DFT results

CHCHCHC* dissociation into CHCHC* and CH* on O-precovered Ru(0001) (11.8 O/nm²) (slab area 1.02 × 10⁻¹⁴ cm² per cell) was studied in harmonic transition-state theory on r2SCAN+rVV10//rev-vdW-DF2 (remark: the same calculation in rev-vdW-DF2 missed its lab check on clean surfaces' barriers), where its decadic logarithm of the forward rate coefficient in s⁻¹ at 200 °C equals 2.8, its decadic logarithm of the forward rate coefficient in s⁻¹ at 300 °C equals 4.6 and its decadic logarithm of the forward rate coefficient in s⁻¹ at 400 °C equals 5.9. Within harmonic transition-state theory on optB88-vdW//rev-vdW-DF2, the reaction Si(CH3)2(N(CH3)2)* → N(CH3)2* + Si(CH3)2* on Mo(110) (remark: the same calculation in rev-vdW-DF2 missed its lab check on barriers) is found to have a decadic logarithm of the forward rate coefficient in s⁻¹ at 200 °C of 6.3, a decadic logarithm of the forward rate coefficient in s⁻¹ at 300 °C of 7.6, a decadic logarithm of the forward rate coefficient in s⁻¹ at 400 °C of 8.5 and a log10 of the site-normalized backward rate constant in s⁻¹ at unit coverages, 300 °C of 5.6.